Rh4NiAu [P4/mmm] by DFT (r2SCAN) -> density of states within about 0.2 eV of the Fermi level 1.516 states/eV per atom
InAl3NSb3 [R3m] by DFT (r2SCAN) -> density of states within about 0.2 eV of the Fermi level 0.101 states/eV per atom
YScAuAg [P4mm] by WC -> density of states within about 0.2 eV of the Fermi level 0.741 states/eV per atom, mean Fermi velocity 4.266 10⁵ m/s
Ga4NPAs2 [P-42m] by DFT-PBEsol -> density of states within about 0.2 eV of the Fermi level 0.088 states/eV per atom
Cu3AlS4 [I-42m] by DFT-PBEsol -> density of states within about 0.2 eV of the Fermi level 0.666 states/eV per atom, shear modulus (Hill average) 23.55 GPa, Young's modulus (Hill average) 65.14 GPa, elastic constant C11 106.3 GPa, elastic constant C12 86.85 GPa, elastic constant C13 83.08 GPa
TaAgPtPd [I-4m2] by DFT-PBEsol -> density of states within about 0.2 eV of the Fermi level 0.835 states/eV per atom, mean Fermi velocity 2.618 10⁵ m/s, shear modulus (Hill average) 70.03 GPa, Young's modulus (Hill average) 190.7 GPa, elastic constant C11 285.4 GPa, elastic constant C12 208.7 GPa
NaCl-type indium(III) arsenide, (001)-plane biaxial strain: +2% by DFT (LDA) -> density of states within about 0.2 eV of the Fermi level 0.612 states/eV per atom, mean Fermi velocity 8.164 10⁵ m/s
ordered W0.5Mo1.5Nb [Cmmm] by r2SCAN+D3(BJ)+SOC -> density of states within about 0.2 eV of the Fermi level 0.488 states/eV per atom